Simulation summary

Task: estimate the r2SCAN+rVV10 result for orthorhombic RbGdSiS₄ in Pnma, orthorhombic.
Answer: 4p-projected electron count per Rb site in the occupied bands 6.0, Rb 4p-band center vs. VBM (occupied states) -10.03 eV, 5d-projected electron count per Gd site in the occupied bands 1.7, 4f-projected electron count per Gd site in the occupied bands 7.1, Gd 4f-band center vs. VBM (occupied states) -4.29 eV and 3p-projected electron count per Si site in the occupied bands 2.2

Task: estimate the r2SCAN result for HfGeS in P4/nmm.
Answer: 5d-projected electron count per Hf site in the occupied bands 2.9, 4s-projected electron count per Ge site in the occupied bands 1.3, DOS-weighted average of E − E_F over occupied Ge 4s states -9.57 eV, 4p-projected electron count per Ge site in the occupied bands 2.8, 3p-projected electron count per S site in the occupied bands 4.6 and DOS-weighted average of E − E_F over occupied S 3p states -5.15 eV

Q: What does r2SCAN+U give for MgV5O12 in P1?
A: The 3d-projected electron count per V site in the occupied bands is 2.9, the V 3d-band center vs. VBM (occupied states) is -4.86 eV, the 2p-projected electron count per O site in the occupied bands is 4.8 and the O 2p-band center vs. VBM (occupied states) is -4.59 eV.

Q: What does r2SCAN give for tetragonal NiInIO₆ in P4₂nm, tetragonal?
A: The 3d-projected electron count per Ni site in the occupied bands is 8.2, the Ni 3d-band center vs. VBM (occupied states) is -1.43 eV, the 5s-projected electron count per In site in the occupied bands is 0.5, the In 5s-band center vs. VBM (occupied states) is -6.25 eV, the 5p-projected electron count per In site in the occupied bands is 0.7 and the In 5p-band center vs. VBM (occupied states) is -4.72 eV.

Q: What does r2SCAN give for orthorhombic YPt₄Ga in Cmcm, orthorhombic?
A: The 4p-projected electron count per Ga site in the occupied bands is 2.2 and the DOS-weighted average of E − E_F over occupied Ga 4p states is -4.46 eV.

Task: estimate the r2SCAN result for tetragonal CoNi₂InB in P4/mmm, tetragonal.
Answer: 3d-projected electron count per Co site in the occupied bands 7.9, DOS-weighted average of E − E_F over occupied Co 3d states -2.30 eV, 3d-projected electron count per Ni site in the occupied bands 8.8, DOS-weighted average of E − E_F over occupied Ni 3d states -2.23 eV, 5s-projected electron count per In site in the occupied bands 1.2 and DOS-weighted average of E − E_F over occupied In 5s states -6.63 eV

Q: What does r2SCAN+rVV10 give for rhombohedral AgCoTe₂ in R3̄m, rhombohedral?
A: The 5p-projected electron count per Te site in the occupied bands is 4.3 and the DOS-weighted average of E − E_F over occupied Te 5p states is -3.89 eV.

Q: What does r2SCAN give for tetragonal TaNb₂W in P4/mmm, tetragonal?
A: The 5d-projected electron count per Ta site in the occupied bands is 3.9, the DOS-weighted average of E − E_F over occupied Ta 5d states is -1.65 eV, the 4d-projected electron count per Nb site in the occupied bands is 4.3, the DOS-weighted average of E − E_F over occupied Nb 4d states is -1.90 eV, the 5d-projected electron count per W site in the occupied bands is 4.9 and the DOS-weighted average of E − E_F over occupied W 5d states is -1.95 eV.